First-principles data

4H-silicon carbide (space group P6_3mc, no. 186), P-vacancy pair (PC–VC), on the hexagonal site of C and the quasi-cubic site of C, net spin 0 μB at charge +1 and 1 μB at charge 0 by DD-r²SCAN + one-dimensional multiphonon theory with HSE06 coupling (remark: one charge is never the lowest (negative U); from an extrapolated curve; other routes probably dominate; such values missed their lab check badly, and real capture can be far faster) => direct multiphonon capture cross-section at 300 K (electron capture at charge +1) 8.1e-17 cm²
gallium(III) nitride (GaN), Be-vacancy pair (BeGa–VN), net spin 0 μB at charge +2 and 1 μB at charge +1 by DD-r²SCAN + one-dimensional multiphonon theory with HSE06 coupling (remark: one charge is never the lowest (negative U); such values missed their lab check badly, and real capture can be far faster) => direct multiphonon capture cross-section at 300 K (hole capture at charge +1) 2.1e-18 cm²
beta-gallium(III) oxide, Ga-site Ca (CaGa), on the Ga site with 6 O neighbours at a mean 2.00 Å, net spin 1 μB at charge 0 and 0 μB at charge -1 by HISS + one-dimensional multiphonon theory with HSE06 coupling (remark: the host also self-traps holes; from an extrapolated curve; near or past the s-wave limit, so it only shows fast capture; such values missed their lab check badly, and real capture can be far faster) => direct multiphonon capture cross-section at 300 K (hole capture at charge -1) 1.6e-12 cm²